First-principles data

[r²SCAN+D3(BJ)] Bi3 Se4 (R-3m, No. 166), pressurized to 2 GPa: density of states within about 0.2 eV of the Fermi energy = 0.383 states/eV per atom
[AM05] Ag2CuAl2 (C2/m): density of states within about 0.2 eV of the Fermi energy = 0.241 states/eV per atom
[optB88-vdW] Al3 Co1 Hf1 Ni2 Zr2 (Amm2, No. 38), -2% (001) biaxial strain: density of states within about 0.2 eV of the Fermi energy = 0.660 states/eV per atom
[rMS-RPBEl] Cu7 Ge1 (Fm-3m, No. 225) (remark: doubtful): density of states within about 0.2 eV of the Fermi energy = 0.289 states/eV per atom